First-principles data

Sc2Zr2Cu (I4/mmm) was studied in GGA-PBEsol, where its resistivity times mean free path, ρλ (in the basal plane) equals 9.479 10⁻¹⁶ Ω m², its resistivity times mean free path, ρλ (along c) equals 13.77 10⁻¹⁶ Ω m², its Poisson's ratio (Hill average) equals 0.314, its longitudinal speed of sound in a polycrystal equals 4.918 km/s, its transverse speed of sound in a polycrystal equals 2.562 km/s and its elastic Debye temperature equals 313.7 K.